Calculated properties

Crystal	System	Method	Remark	Result
*Ru(C2H5)F4 → *Ru(C2H4)F4 + *H on the Al/Ru-terminated RuAl(110) facet	-	r2SCAN+rVV10//rev-vdW-DF2	the same calculation in rev-vdW-DF2 missed its lab check; the slab's lower magnetic state isn't used	activation energy from the adsorbed reactant 1.14 eV
decomposition of adsorbed Ru(acac)3 to adsorbed Ru(acac)2 and adsorbed acetylacetonate on the ruthenium (10-15) surface precovered with 8.9 hydrogen atoms per square nanometer	1.69 nm² cell, acac: acetylacetonate	r2SCAN+rVV10//rev-vdW-DF2	the same calculation in rev-vdW-DF2 missed its lab check on clean surfaces' barriers	activation energy from the adsorbed reactant 0.38 eV; TS energy vs. gas-phase reactant -4.01 eV; TS energy shift, covered minus clean surface, gas-referenced 1.74 eV
reaction Ir(cyclo[CCH2CH2CHCHCH2CH2CH])(Cp)* → Ir(Cp)* + cyclo[CCH2CH2CHCHCH2CH2CH]* on Ir(211)	-	RPBE//rev-vdW-DF2	the barrier may be far too high, as the path may not begin at the reactant's lowest pose	activation energy from the adsorbed reactant 0.99 eV
NHN* → NH* + N* on Rh(100)	-	optB88-vdW//rev-vdW-DF2	the same calculation in rev-vdW-DF2 missed its lab check	activation energy from the adsorbed reactant 0.79 eV
reaction AlH3(N(CH3)3)* → AlH2(N(CH3)3)* + H* on Mo(110) precovered with 2.3 (Cp) per nm²	1.75 nm² cell	r2SCAN+rVV10//rev-vdW-DF2	the same calculation in rev-vdW-DF2 missed its lab check on clean surfaces' barriers; it may split as it lands	activation energy from the adsorbed reactant 0.11 eV
surface reaction SiH2Cl2(ads) → SiHCl2(ads) + H(ads) on Co/Si-terminated CoSi(100) initially covered with CO at 3.4 per nm²	1.17 nm² cell	RPBE//rev-vdW-DF2	-	activation energy from the adsorbed reactant 0.32 eV; reverse activation energy relative to the separately adsorbed products 0.13 eV; TS energy vs. gas-phase reactant -0.37 eV
the reaction Al(CH3CH(CH2)CH3)2(Me-amd)* → Al(CH3CH(CH2)CH3)2* + Me-amd* on Al-terminated NiAl(100)	Me-amd: N,N'-dimethylacetamidinate	RPBE//rev-vdW-DF2	-	activation energy from the adsorbed reactant 0.24 eV; TS energy vs. gas-phase reactant -0.45 eV
reaction Cu(hfac)(vtms)* → Cu(hfac)* + vtms* on Al-terminated θ-CuAl2(001) precovered with 21.9 Cu per nm²	1.83 nm² cell, hfac: hexafluoroacetylacetonate, vtms: vinyltrimethylsilane, SiC5H12	RPBE//rev-vdW-DF2	the surface itself rearranges; the layer rearranges into a lower form than its reference; it may split as it lands; counts from the reactant's rearranged layer; the layer is metastable; the reactant is unbound in this method, so this means little	activation energy from the adsorbed reactant 0.48 eV
splitting of surface-bound SiF3I into surface-bound SiF2I and one fluorine adatom on the nickel/silicon-terminated (010) face of NiSi (b the shortest axis, c the longest)	-	r2SCAN+rVV10//rev-vdW-DF2	the same calculation in rev-vdW-DF2 missed its lab check; the path may rise further; only an estimate, as no saddle converged	activation energy from the adsorbed reactant 0.27 eV; TS energy vs. gas-phase reactant -0.20 eV
SiF3I* dissociation to SiF2I* + F* over Si-terminated HfSi(210) (lattice constants b < c < a)	-	rev-vdW-DF2	this method missed its lab check; only an estimate, as no saddle converged	activation energy from the adsorbed reactant 0.43 eV; TS energy vs. gas-phase reactant -0.27 eV
CH3NC(CH3)O* → CH3C(O)NCH2* + H* on Co(0001)	-	optB88-vdW//rev-vdW-DF2	the same calculation in rev-vdW-DF2 missed its lab check	activation energy from the adsorbed reactant 0.79 eV
surface reaction Ta(HI)NI3* → TaNI3* + HI* on the N termination of ε-phase TaN(10-11)	-	rev-vdW-DF2	this method missed its lab check; only an estimate, as no saddle converged	activation energy from the adsorbed reactant 0.61 eV
reaction SiH2I2* → SiH2I* + I* on Si-terminated tetragonal MoSi2(112) precovered with 3.6 (Cp) per nm²	1.65 nm² cell	r2SCAN+rVV10//rev-vdW-DF2	the same calculation in rev-vdW-DF2 missed its lab check on clean surfaces' barriers; the layer rearranges into a higher form than its reference, and a lower one may exist; the search may have missed a lower arrangement of the layer	activation energy from the adsorbed reactant 1.05 eV; reverse activation energy relative to the separately adsorbed products 1.05 eV; TS energy vs. gas-phase reactant 0.62 eV
SiH4* → SiH3* + H* on Si-terminated CoSi2(111) with 3.4 EtCp nm⁻² preadsorbed	1.49 nm² cell	rev-vdW-DF2	this method missed its lab check on clean surfaces' barriers; the layer has a lower arrangement that the search missed; the barrier may be too high, as the path starts above the reactants' lowest state; DFT didn't follow the whole path	activation energy from the adsorbed reactant 0.96 eV; TS energy vs. gas-phase reactant 0.71 eV
reaction Ru(acac)2(CO)2* → Ru(acac)2(CO)* + CO* on Ru/Si-terminated CsCl-type RuSi(110)	acac: acetylacetonate	RPBE//rev-vdW-DF2	the reactant is unbound in this method, so this means little	activation energy from the adsorbed reactant 0.19 eV
surface decomposition of AlH(CH3)2* to Al(CH3)2* + H* on the Al termination of Ni2Al3(10-11)	-	optB88-vdW//rev-vdW-DF2	the same calculation in rev-vdW-DF2 missed its lab check	activation energy from the adsorbed reactant 0.64 eV; TS energy vs. gas-phase reactant -1.26 eV
the reaction HfHCpN* → HfHN* + (Cp)* on Hf/N-terminated HfN(100)	-	rev-vdW-DF2	this method missed its lab check; DFT didn't follow the whole path	activation energy from the adsorbed reactant 1.53 eV
the reaction OH* → H* + O* on Si-terminated tetragonal WSi2(112) precovered with 14.5 O per nm²	1.24 nm² cell	rev-vdW-DF2	this method missed its lab check on clean surfaces' barriers; the surface itself rearranges; the layer rearranges into a higher form than its reference, and a lower one may exist; the layer has a lower arrangement that the search missed; the layer rearranges into a lower form than its reference; may include a further rebuilding of the surface	activation energy from the adsorbed reactant 2.02 eV